compound	symmetry	case	functional	remark	result
pristine NiAl(110)	-	surface Al atom (bonded to 6 Ni and 4 Al, and to O and C of the adsorbate; 0.1 Å above the adsorbate-free surface's top heavy atom) beside reacted Cr(CO)6 (split into C5CrO5 (on Al and Ni) and CO (on Ni)), coverage 1.08 per nm²	r2SCAN ΔSCF on r2SCAN+rVV10 geometries	its lab check passed, but had no case like this; its calibration, in a metal, may not carry over; other products may be lower	BE(Al 2p3/2) relative to the Fermi edge with single-line experimental calibration 73.03 eV
third transition state in the aqueous cleavage of the Si-C bond of SiF3-CH2SiH3 (a cluster model of SiC or SiCO) by HF2⁻	-	3 further explicit waters, etchant at 1 mol/L, associative path; at this point: Si-C breaks and 3 H transfers	ωB97M-V/SMD//B3LYP-D4	-	Wiberg bond order between the central Si and the leaving C 0.36; IAO net charge q(Si) of the central atom 1.99 e; partial charge on the leaving carbon from intrinsic atomic orbital analysis -1.14 e
the aqueous equilibrium [La(NH3)(H2O)7]³⁺ + H2O ⇌ [La(NH3)(OH)(H2O)7]²⁺ + H⁺	-	-	ωB97M-V/SMD//B3LYP-D4 with 12 explicit outer waters	this method missed its lab check; the method's mean absolute error on like measurements is 1.6 log units	−log₁₀ K_a (T = 25 °C) 8.0; standard reaction Gibbs energy at 25 °C 45.5 kJ mol⁻¹
gas-phase electron-impact dissociative ionization In(OH)3 + e⁻ → OH⁺ + In(OH)2 + 2e⁻	-	-	ωB97M-V//ωB97X-D3(BJ)	not checked against measurements	thermodynamic threshold energy at 0 K 16.50 eV
monoclinic HfO2	-	C_{O}, on the O site with 3 Hf neighbours at a mean 2.08 Å, net spin 0 μB at charge +2 and 1 μB at charge +1, in a metastable form at charge +2	r2SCAN meta-GGA	one charge is never the lowest (negative U); the spin is unsure; a lower electronic state was found; such values missed their lab check	structural relaxation energy of the q = +2 state from the atomic positions of the q = +1 state 1.17 eV; electron–phonon coupling strength (Huang–Rhys factor) in charge state +2, from the geometry of charge state +1 29; accepting-mode phonon energy ħΩ for charge state +2, along the +2/+1 configuration coordinate 34 meV; structural relaxation energy of the q = +1 state from the atomic positions of the q = +2 state 1.17 eV; electron–phonon coupling strength (Huang–Rhys factor) in charge state +1, from the geometry of charge state +2 31; accepting-mode phonon energy ħΩ for charge state +1, along the +2/+1 configuration coordinate 32 meV
decomposition of adsorbed SiF4 to adsorbed SiF3 and adsorbed F on silicon-terminated tetragonal MoSi2(112) with 14.5 preadsorbed fluorine atoms per square nanometer	-	1.24 nm² cell	harmonic transition-state theory on optB88-vdW//rev-vdW-DF2	the same calculation in rev-vdW-DF2 missed its lab check on clean surfaces' barriers; the surface itself rearranges; the layer rearranges into a higher form than its reference, and a lower one may exist; an adsorbed state may be short-lived; the layer has a lower arrangement that the search missed; counts from the reactant's rearranged layer; the top may be too high, as its layer is in a higher form than the reactant's; may include a further rebuilding of the surface; only an estimate, as no saddle converged	base-10 logarithm of the per-site reverse rate constant in s⁻¹ at 300 °C and unit coverages -8.5
the gas-phase reaction AlHF2 → AlHF + F	-	-	CCSD(T)//PBE0-D3(BJ)	not checked against measurements	bond-breaking enthalpy at 298 K 661.7 kJ mol⁻¹
aqueous reaction of water with the SiCN model cluster Si(CH3)(OH)2-NHSiH3 that breaks the Si–N bond	-	3 further explicit waters, in pure water, associative path	PBE0-D3(BJ)/SMD//B3LYP-D4	this method missed its lab check; the change with temperature is unreliable; ωB97M-V's Si-N barriers are far below those from measured etch rates	log₁₀(k_TST/s⁻¹) per bond (pure H₂O, 80 °C) -2.7; log₁₀(k_TST/s⁻¹) per bond (pure H₂O, 160 °C) -1.6
TiO2 in the rutile structure	-	(110) film strained 25% of the way to the lattice of RuO2, space group Cmmm	DFT-LDA	not checked against measurements	strain energy relative to the unstrained cell 7.1 meV per formula unit; ⟨σ_∥⟩ (tension positive) 2.0 GPa; ε_in-plane imposed through the basal lattice constant (tensile strain positive) -0.67 %; in-plane film strain due to the mismatch in c (positive if tensile) 1.35 %
Si nitride Si-N bond cleavage by OH⁻ (SiF3-N(SiH3)2 cluster, aqueous phase)	-	3 further explicit waters, etchant at 1 mol/L, an alternative to the lowest path found, associative path	ωB97M-V/SMD//B3LYP-D4	this method missed its lab check; rough, as a constrained structure stands in for a saddle; ωB97M-V's Si-N barriers are far below those from measured etch rates	largest free energy barrier at 25 °C measured from the reactants or any preceding minimum 86.8 kJ mol⁻¹
gaseous BMe(AsH3)	-	name: (arsine)(methyl)boron	PBE0-D3(BJ)//ωB97X-D3(BJ)	a ground state's spin is unsure	electronic energy of the triplet state with respect to the singlet state -0.04 eV
amorphous In-Ga-Zn oxide (In:Ga:Zn = 2:2:1)	-	O atom (bonded to 1 In, 1 Ga and 1 Zn at 1.83 to 2.09 Å), defect-free, quenched sample 3	LAK on r2SCAN geometries	such values missed their lab check; a learned potential made the glass	¹⁷O C_Q 5.28 MHz
amorphous In-Ga oxide (In:Ga = 1:2)	-	O atom (bonded to 3 Ga at 1.87 to 1.93 Å), defect-free, quenched sample 2	LAK on r2SCAN geometries	such values missed their lab check; a learned potential made the glass	¹⁷O C_Q 5.62 MHz
B19 MoIr	Pmma	r2SCAN structure, axes b < a < c	r2SCAN meta-GGA	-	ballistic-limit conductance per cross-sectional area, current crossing the (111) plane 1.14 ×10¹⁵ S/m²
CH2CHCCH2* → CH2CHCCH* + H* on Rh(211)	-	-	harmonic transition-state theory on optB88-vdW//rev-vdW-DF2	the same calculation in rev-vdW-DF2 missed its lab check on barriers	decadic logarithm of the forward rate coefficient in s⁻¹ at 200 °C 9.2; decadic logarithm of the forward rate coefficient in s⁻¹ at 300 °C 9.9; decadic logarithm of the forward rate coefficient in s⁻¹ at 400 °C 10.4; base-10 logarithm of the per-site reverse rate constant in s⁻¹ at 300 °C and unit coverages 5.4
amorphous indium gallium oxide (3:1 In:Ga) with one O replaced by N	-	at an O site originally bonded to Ga at 1.93 Å, In at 2.14 Å, In at 2.16 Å, In at 2.27 Å, Fermi level at the conduction band minimum, against ½N2 and ½O2	HSE06 hybrid DFT	a learned potential made the glass; not checked against measurements, and a related check on crystals missed; one site in one model	ΔE_f (charge +1) 4.91 eV; ΔE_f (charge -1) 3.71 eV
*Ti(NH3)I2 → *Ti(NH3)I + *I on the N/Ti-terminated TiN(100) facet	-	-	r2SCAN+rVV10//rev-vdW-DF2	the same calculation in rev-vdW-DF2 missed its lab check; the top lies below the separated reactants or products	activation energy from the adsorbed reactant 0.50 eV
amorphous In-Zn oxide (In:Zn = 1:1)	-	Zn atom (bonded to 4 O; 2.87 Å from the defect) at an O vacancy holding one H (charge -1; as H on metal; the missing O was bonded to 3 In and 1 Zn; nearest metals In at 1.7 Å, In at 2.3 Å, In at 2.5 Å, In at 2.5 Å and Zn at 3.5 Å)	r2SCAN meta-GGA	such values missed their lab check; a learned potential made the glass; it may ionize in a larger cell; metals trap two of the electrons, and in HSE06 such forms are almost never as stable as charge +1	electric quadrupole interaction constant C_Q(⁶⁷Zn) 29.0 MHz; EFG asymmetry parameter η 0.36
amorphous oxide with a metal composition of In:Ga:Zn = 10:1:1	-	In atom (with a share of the trapped electrons; neighbours O at 2.12, 2.15 and 2.16 Å; nearest metal In at 2.87 Å; 1.53 Å from the defect) at an O vacancy (charge 0; the missing O was bonded to 3 In; nearest metals In at 1.5 Å, In at 1.9 Å, In at 2.6 Å, In at 3.0 Å and In at 3.5 Å)	r2SCAN meta-GGA	not checked against measurements; a learned potential made the glass; with the core hole its sign may differ	ΔE_B(In 1s, initial state) with respect to the pristine-film In average 0.74 eV; initial-state In 1s core-level shift (CLS) from the same atom's binding energy in the pristine structure 0.49 eV
Ru(0001) with one hcp-bound O atom per four top-layer Ru atoms (2×2 periodicity)	-	C atom (bonded to 3 F and C) of intact adsorbed CF3COOH, coverage 0.99 per nm²	RPBE ΔSCF on r2SCAN+rVV10 geometries	not checked against measurements	E_B(C 1s) + Φ(adsorbate-free surface) − E_B(C 1s, C bonded to 3 F and C in CF3COOH gas) -1.83 eV
bimolecular gas-phase addition step HI + WOF4 → W(OH)F4I	-	-	r2SCAN-D4//ωB97X-D3(BJ)	not checked against measurements	heat of reaction ΔH at 298 K 2.8 kJ mol⁻¹
H2* → 2 H* on Cl-precovered Mo(110) (8.9 Cl/nm²)	-	1.12 nm² cell	r2SCAN+rVV10//rev-vdW-DF2	the same calculation in rev-vdW-DF2 missed its lab check on clean surfaces' barriers; it binds differently on the clean surface	ΔΔE_TS (covered − clean, each vs. gas phase) 0.85 eV
isolated Mn atom on defective free-standing ML InSe (one V_Se, upper face)	-	where it lands from above	r2SCAN+rVV10	this method missed its lab check	height above the mid-plane of the sheet 2.88 angstrom
amorphous oxide with a metal composition of In:Ga:Zn = 5:1:3	-	O atom (neighbours Zn at 1.94 Å (which has 4 O), Zn at 1.98 Å (4 O), Zn at 2.01 Å (4 O), In at 2.28 Å (6 O)), defect-free, quenched sample 2, rearranged to a lower form, 1 eV broadening, energy scale calibrated to ZnO's measured peak	r2SCAN with half a core hole	such values missed their lab check; a learned potential made the glass	oxygen K-edge XAS onset (0.25 Mb cross-section threshold) 531.68 eV; intensity-weighted mean energy of the O K-edge absorption (528–548 eV) 538.69 eV; energy position of peak 1 of 3 in the O K-edge X-ray absorption near-edge structure 534.5 eV; position of the 2nd of 3 oxygen K-edge absorption peaks 536.7 eV; O K-edge absorption peak energy (3rd of 3 peaks) 542.7 eV